First-principles data

We ran r²SCAN on r²SCAN+rVV10 geometries on intact adsorbed N2H4 on fluorinated monoclinic HfO2(-111) surface (18.3 F/nm²) (θ = 0.76 nm⁻²) (remark: the surface is metastable, as it has a lower form; a bond of the surface opens) and found that its vacuum-level shift upon adsorption (vs. the adsorbate-free surface) is -1.01 eV.